Calculated properties

| Crystal | Space group | Case | Functional | Remark | Result |
|---|---|---|---|---|---|
| bare Ta(110) surface | - | reaction F* + BF2* → BF3 (ligand's removal by a reducing agent's fragment; following BF3 → BF2* + F*; the grafted B is bonded to three Ta of the surface), 1.23 nm² cell | rev-vdW-DF2//r²SCAN+rVV10 | not checked against measurements | ΔE‡ 0.65 eV; reverse reaction barrier relative to the adsorbed product state 0.07 eV |
| m-hafnium dioxide | - | N at the O position complexed with N at the O position, on the O site with 3 Hf neighbours at a mean 2.08 Å and the O site with 3 Hf neighbours at a mean 2.08 Å, net spin 1 μB at charge +1 and 0 μB at charge 0 | DD-r²SCAN + one-dimensional multiphonon theory with HSE06 coupling | it has rearranged away from the named sites; one charge is never the lowest (negative U); other routes probably dominate; such values missed their lab check badly, and real capture can be far faster | electron capture cross-section σ_n at 300 K via direct multiphonon emission, defect charge q = +1 before capture 1.6e-24 cm² |
| H2O adsorbed on CO-precovered Ir(111) with 7.8 CO per nm² | - | 1.03 nm² cell | rev-vdW-DF2 | - | intramolecular O–H bond length of the adsorbed species 0.98 Å |
| an isolated pair of neutral Lu and Hg atoms | - | lowest electronic state found, spin-unrestricted | scalar-relativistic r²SCAN | spin-contaminated, so the true ground state's may differ | twice the total spin projection (2S_z) at 1.8 Å 1 |
| hexagonal GaN (gallium(III) nitride) | No. 186 | interstitial Na atom at a perfect basal ⟨a⟩ screw dislocation, Burgers vector 1/3⟨11-20⟩, line along ⟨11-20⟩, core structure: shuffle set, in the middle of a six-membered ring, one defect per 12.7 Å of line | dielectric-dependent r²SCAN hybrid on r²SCAN geometries | the same calculation in r2SCAN missed its lab check in Si; the core shifts or is rebuilt, so it depends on the defects' spacing | E_b to the dislocation (q = +1, E_b > 0 attractive) 0.74 eV |
| rhombohedral lanthanum aluminum oxide | No. 167 | Al monovacancy complexed with N at the O position, charge +2, C1 symmetry, local vibrational mode: the highest of 3 found about its light atoms | DFT-r2SCAN | - | fractional contribution of the defect's nitrogen atom to the kinetic energy of the mode 0.51; fraction of the mode's kinetic energy on one O atom 1.26 Å from the defect N atom 0.32; fraction of the mode's kinetic energy on one O atom 1.27 Å from the defect N atom 0.16; angle between the c axis and the displacement of the defect N atom 79 degrees |
| a-As2Se3 | - | one triplet O2 molecule, at one cell's bottleneck, centred 2.51 Å from the nearest atom of the undisturbed glass, closest contact O to As 2.64 Å | transition-state theory on r²SCAN+rVV10 | not checked against measurements; a learned potential made the glass; the search can miss sites where the gas takes an electron or reacts; what the saddle joins is unconfirmed; the barrier is only a lower bound for its path; uncertain by an order of magnitude or more; a real film may be far more permeable | log10 of that cell's dilute-gas permeability in mol/(m s Pa) at 25 °C -29.8; log10 of that cell's dilute-gas permeability in mol/(m s Pa) at 200 °C -24.2; log10 of that cell's dilute-gas permeability in mol/(m s Pa) at 400 °C -21.3 |
| elementary step N2H4* ⟶ NH2NH* + H* on a Ru(0001) surface precovered with hexafluoroacetylacetonate at 1.3 nm⁻² | - | 1.59 nm² cell, hfac: hexafluoroacetylacetonate | harmonic transition-state theory on RPBE//rev-vdW-DF2 | - | log₁₀ of the forward rate constant k_f (s⁻¹) at 200 °C 3.3; log₁₀ of the forward rate constant k_f (s⁻¹) at 300 °C 5.2; log₁₀ of the forward rate constant k_f (s⁻¹) at 400 °C 6.5; common logarithm of the rate constant of the back reaction in s⁻¹ per site, at 300 °C and unit coverages 0.9 |
| TiBr4 adsorbate on the Si termination of TiSi2(111) (C54 structure) with an existing hydrogen adlayer of 17.6 atoms nm⁻² | - | 1.36 nm² cell | optB88-vdW//rev-vdW-DF2 | the same calculation in rev-vdW-DF2 missed its lab check on clean surfaces; the surface itself rearranges; an adsorbed state may be short-lived; the layer has a lower arrangement that the search missed; the search may have missed a lower arrangement of the layer; may include a further rebuilding of the surface | E_ad (negative = bound) -0.64 eV |
| third transition state in the aqueous cleavage of the Si-N bond of Si(NH2)2(OH)-NHSiH3 (a cluster model of silicon nitride) by F⁻ | - | 6 further explicit waters, etchant at 1 mol/L, associative path; at this point: Si-N breaks and H transfer | ωB97M-V/SMD//B3LYP-D4 | - | Wiberg bond order between the central Si and the leaving N 0.31; intrinsic atomic orbital partial charge on the central silicon atom 1.79 e; IAO-derived partial atomic charge on the N being displaced -0.95 e |
| gas-phase protolysis Al(CH3CH(CH3)O)(CH3)2 + CH3C(O)OH → Al(CH3CH(CH3)O)(CH3C(O)O)(CH3) + CH4 | - | - | ωB97M-V//ωB97X-D3(BJ) | - | Eckart tunnelling correction κ for the highest-energy TS at 100 °C 1; Eckart tunnelling correction κ for the highest-energy TS at 200 °C 1; Eckart tunnelling correction κ for the highest-energy TS at 300 °C 1; Eckart tunnelling correction κ for the highest-energy TS at 400 °C 1 |
| rhombohedral (R3m) InGaZnO4 in which 4% of the Ga is replaced by Ge ([Ge] = 4.9×10²⁰ cm⁻³) | - | crystal with Ga and Zn in separate layers, periodic array of neutral dopants, at the undoped r2SCAN lattice, no spin-orbit coupling | TASK on r²SCAN geometries | the same calculation in HSE06 missed its lab check | absorption-edge blueshift of the pristine host in the rigid-band approximation (RBA) at equivalent electron doping 0.721 eV; electron effective mass from the plasma frequency (undoped host, rigid bands, same n) 0.369 m_0; bare plasma energy for the same number of electrons in the rigid bands of the undoped host 1.35 eV |
| pristine Mo(110) | - | Cl atom (in Cl3OW; bonded to W, and to 3 Mo of the surface) of reacted WOCl4 (split into Cl3OW (on Mo) and Cl (on Mo)), coverage 0.89 per nm² | r²SCAN ΔSCF on r²SCAN+rVV10 geometries | not checked against measurements; other products may be lower | ΔBE(Cl 2p3/2) vs. Cl bonded to W in WOCl4(g) (adsorbate-free surface work function Φ added) -1.76 eV; Cl 2p3/2 BE shift, initial-state part (adsorbate-free surface WF added, reference: Cl bonded to W in gas-phase WOCl4) 0.84 eV; electronic relaxation part of the work-function-corrected chlorine 2p3/2 XPS shift vs. Cl attached to W in WOCl4 vapour (Φ of the adsorbate-free surface added) -2.60 eV |
| a-In-Ga-O (cation ratio In:Ga = 1:2) | - | O atom (bonded to 1 In and 2 Ga at 1.87 to 2.14 Å), defect-free, quenched sample 7 | r²SCAN with semicore states | such values missed their lab check; a learned potential made the glass | C_Q (e²qQ/h) of ¹⁷O 5.67 MHz |
| SiO2/Si0.75Ge0.25(001) strained to Si | - | interstitial H (charge 0; spin moment 1 μB; 0.9 Å into the amorphous SiO2 from the interface; nearest its centre are H at 0.0 Å, Si at 1.5 Å and O at 2.4 Å) in a stack | PBEsol on HSE06 geometries | atoms' shifts narrowly missed their lab check; one small model of the interface; the alloy is an ordered stand-in | initial-state O 1s BE shift due to the defect for the atom with the higher of 2 distinct values 2.7 Å from its center 0.06 eV; defect-induced initial-state Si 2p CLS of a single atom at 2.9 Å from the centre of the defect 0.00 eV; defect-induced initial-state Si 2p CLS of a single atom at 3.1 Å from the centre of the defect 0.13 eV; defect-induced initial-state Si 2p CLS of a single atom at 3.2 Å from the centre of the defect 0.00 eV; defect-induced initial-state O 1s CLS of a single atom at 3.2 Å from the centre of the defect 0.03 eV; defect-induced initial-state Si 2p CLS of a single atom at 3.5 Å from the centre of the defect 0.04 eV |
| rutile germanium oxide | - | O monovacancy complexed with Si at the Ge position, in its lowest form at each charge | DFT-HSE06 | not checked against measurements | relaxation volume for q = +2, E_F at the VBM -0.2 Å^3; relaxation volume for q = +2, E_F at the CBM 16.7 Å^3; dE_f/dε_∥ ((001) biaxial strain, tension positive, charge state +2, E_F = E_VBM) -20 meV/%; dE^f/dε under [100] uniaxial tension, charge state +2, E_F = E_V -6 meV/% |
| TaCl5/TiN(111) (Ti-terminated, clean) | - | coverage 1.08 per nm², intact | rev-vdW-DF2 | the same calculation in r2SCAN+rVV10 missed its lab check; at best metastable, as a reacted form is lower in r2SCAN+rVV10 | energy of adsorption, negative when adsorption is favorable -6.15 eV |
| H interstitial in amorphous Sn-Zn-O (Sn:Zn = 1:1) | - | mean over sites, Fermi level at the conduction band minimum, against ½H2 | DD-PBE0 | a learned potential made the glass; not checked against measurements | ΔE_f (charge +1) -0.56 eV; energy of formation at charge -1, taking only the hydride form for charge -1 0.87 eV |
| W | Pm-3n | Nb migration by the vacancy mechanism, on W's site, paired with a vacancy of W | optB86b-vdW on r²SCAN geometries | the same calculation in r2SCAN missed its lab check on differences between solutes | activation energy of diffusion with equilibrium vacancies 6.47 eV; activation energy of diffusion at a fixed vacancy concentration 2.86 eV |
| Rh(hfac)(CO)2 adsorbed on Rh(111) precovered with 15.9 Zn per nm² | - | 1.57 nm² cell, hfac: hexafluoroacetylacetonate | rev-vdW-DF2 | - | longest C-C bond length in the adsorbate 1.52 Å; largest C-F bond length inside the adsorbate 1.37 Å |
| amorphous HfO2 on amorphous In3GaZn2O8 | - | O atom (bonded to 1 H at 0.96 Å, 1 Zn at 2.14 Å and 2 Hf at 2.15 to 2.76 Å; bonded to the added H; 1.0 Å into the amorphous HfO2 from the interface) at interstitial H (charge +1; 0.2 Å into the amorphous HfO2 from the interface) in a stack | PBEsol ΔSCF on HSE06 geometries | atoms' shifts narrowly missed their lab check; one small model of the interface | O 1s chemical shift from the average binding energy in the bulk-like region of the amorphous HfO2 in the absence of the defect 1.67 eV; O 1s ΔBE (initial-state part, ref. mean BE inside a-HfO2 without the defect) 1.11 eV; O 1s CLS, screening part (ref. mean line inside defect-free a-HfO2) 0.56 eV |
| diamond(100)-(2×1), with one H on each dimer atom | - | etch step (*C)2(*CH)CH + CH3(g) → (*C)2(*CH)C• + CH4(g) (CH3• taking H), 1.01 nm² cell | r²SCAN+rVV10 | not checked against measurements | reactant adsorption energy (negative if bound) -0.12 eV; ΣE(isolated products) − ΣE(isolated reactants) -0.10 eV; reaction energy ΔE_r (free reactants to adsorbed products, desorption excluded) -0.24 eV; E_des of the gaseous product 0.14 eV |
| Ga3AlP4 | P-43m | Ir on Al's site, an ordered alloy | DFT-HSE06 | a charge may not be stable | most positive stable charge state 2 e; lowest charge state that is stable -2 e |
| HF adsorbed on Si-terminated Mo3Si(110) precovered with 8.9 F per nm² | - | 1.35 nm² cell | RPBE//rev-vdW-DF2 | the same calculation in rev-vdW-DF2 missed its lab check on clean surfaces; the surface itself rearranges; it binds differently on the clean surface | shift in adsorption energy vs. the clean surface (positive if weaker) -0.38 eV |
| wurtzite aluminum nitride | - | B at the Al position complexed with B at the Al position, charge +1, spin 1/2, about C1 symmetry, nucleus: N with 4 Al at 1.87 to 1.90 Å, 2.92 Å from the atom with the most spin | r²SCAN on HSE06 geometries | in a test radical the isotropic part was over 25% off the all-electron value | ¹⁴N Fermi contact hyperfine constant 2.59 MHz; dipolar hyperfine coupling T of ¹⁴N (A∥ = A_iso + 2T) 1.75 MHz |
| Si(100)-(2×1), with one OH and one H on each dimer, and every OH on the same side of the row | - | N atom (in C12H31MoN4; bonded to H, 2 C and Mo; donating an H bond to O) of reacted Mo(NtBu)2(NMe2)2 (turned into C12H31MoN4 (with H from the slab, on O)), coverage 0.42 per nm² | HSE06 ΔSCF on r²SCAN+rVV10 geometries | not checked against measurements; the surface is metastable, as it has a lower form; other products may be lower | N 1s binding energy shift with respect to N bonded to 2 C and Mo in vapour-phase Mo(NtBu)2(NMe2)2 1.36 eV |
| In-Ga-Zn oxide (amorphous, 2:1:3 metal atomic ratio) | - | O atom (bonded to 1 In and 3 Zn; 3.46 Å from the defect) at an O vacancy holding two H (charge 0; as two H on metals; the missing O was bonded to 1 Ga and 3 Zn; nearest metals Zn at 1.9 Å, Zn at 2.0 Å, Zn at 2.5 Å, Ga at 3.2 Å and Zn at 3.3 Å) | DFT-r2SCAN | not checked against measurements; a learned potential made the glass; with the core hole its sign may differ | initial-state oxygen 1s core-electron binding energy minus its mean value in the film without defects -0.36 eV; initial-state O 1s core-level shift (CLS) from the same atom's binding energy in the pristine structure 0.04 eV |
| layered hexagonal (held flat) GaN with Ca on 16.7% of the cation sites and Hf on 16.7% of the cation sites | - | clamped to the wurtzite phase's (0001) plane at +2% biaxial strain, one quasi-random Ga32Ca8Hf8N48 cell | DFT-PBEsol | not checked against measurements | a-axis length 3.416 Å; c lattice parameter 4.810 Å |
| reaction Pt(CH2CHCH2)2* → Pt(CH2CHCH2)* + CH2CHCH2* on Si-terminated PtSi(011) (axes b < a < c) precovered with 5.7 I per nm² | - | 1.58 nm² cell | RPBE//rev-vdW-DF2 | the surface itself rearranges; the layer rearranges into a higher form than its reference, and a lower one may exist; an adsorbed state may be short-lived; the reactant is unbound in this method, so this means little | activation barrier relative to the adsorbed reactant 0.14 eV |
| splitting of surface-bound NiCl2 into surface-bound NiCl and Cl on the Al/Ni-terminated (110) face of NiAl already carrying 5.3 C2H5 adsorbates per square nanometer | - | 0.94 nm² cell | RPBE//rev-vdW-DF2 | the layer rearranges into a lower form than its reference; the layer has a lower arrangement that the search missed; the saddle has no imaginary mode on a rigid slab; counts from the reactant's rearranged layer; the top may be too high, as its layer is in a higher form than the reactant's | activation barrier relative to the adsorbed reactant 0.31 eV |
| cubic V (vanadium) | No. 229 | Cl in an interstitial position, under 1 bar each of HCl and H2, if no compound forms | PBEsol on rescaled r²SCAN geometries | not checked against measurements; run without spin, though r2SCAN would give the crystal moments | log₁₀ solubility of Cl (Cl/host atomic ratio) at 100 °C -27.5; log₁₀ solubility of Cl (Cl/host atomic ratio) at 400 °C -17.5; log₁₀ solubility of Cl (Cl/host atomic ratio) at 800 °C -12.8 |
| amorphous In2O3 | - | O atom (bonded to 3 In; to 4 In without the defect; 2.52 Å from the defect) at an O vacancy (charge +2; the missing O was bonded to 3 In; nearest metals In at 2.1 Å, In at 2.2 Å, In at 2.5 Å, In at 3.4 Å and In at 3.8 Å) | DFT-r2SCAN | not checked against measurements; a learned potential made the glass; without the cell's charged background, about 0.2 eV higher per unit of positive charge; with the core hole its sign may differ | initial-state oxygen 1s core-electron binding energy minus its mean value in the film without defects -0.65 eV; initial-state O 1s core-level shift (CLS) from the same atom's binding energy in the pristine structure -0.02 eV |